W3ZrGeSi4 (space group Cm, monoclinic); DFT (PBE) (remark: doubtful: it includes the strain energy of another functional's geometry); mixing energy relative to W3Ge2Si4 and W3Zr2Si4 in the C2/m structure: 10.80 meV/atom